Computed values

formula; symmetry; case; theory; local magnetic moment on Bi in the most stable configuration [Bohr magnetons]; relaxation volume Ω_rel of the lowest-energy state [Å3]; closest Bi-Al contact in the lowest-energy structure [Å]; closest Bi-Ti contact in the lowest-energy structure [Å]
Al3Ti; I4/mmm; vacancy-mediated bismuth diffusion, Al-site substitutional–vacancy pair, vacancy also on the Al site; r²SCAN; 0; 8.2; 2.80; 2.86